First-principles data

Crystal & Symmetry & System & Functional & Remark & Quadrupole coupling eQVzz/h of ⁹⁹Tc [MHz] \\
\hline
InGaZnO₄ & P2/m & Ga-site Tc, Ga and Zn ordered in rows, charge +3, spin 1/2, about Cs symmetry, nucleus: Tc with 5 O at 1.76 to 2.11 Å, part of the defect and with the most spin & r²SCAN on HSE06 geometries & not checked against measurements & 33.6 \\